Computed values

At the transition-state theory on r²SCAN+rVV10 level, the etch step (*O)SiF(CH3)2 + HF(g) → *OH + SiF2(CH3)2(g) (HF breaking the last Si-O back bond) on OH-terminated SiO2(101) (α-cristobalite, single silanols, 4.9 OH nm⁻²) (A_cell = 1.63 nm²) (remark: this method missed its lab check on barriers) shows a log₁₀ of the barrier-crossing rate (s⁻¹ per free site) from the gas phase at 250 °C and 1 Torr of -2.3, a log₁₀ of the barrier-crossing rate (s⁻¹ per free site) from the gas phase at 600 °C and 1 Torr of -0.2, a log10 of the forward rate constant (s⁻¹) at 25 °C, starting from the adsorbed reactant of -6.8, a log10 of the forward rate constant (s⁻¹) at 250 °C, starting from the adsorbed reactant of 1.7 and a log10 of the forward rate constant (s⁻¹) at 600 °C, starting from the adsorbed reactant of 6.3.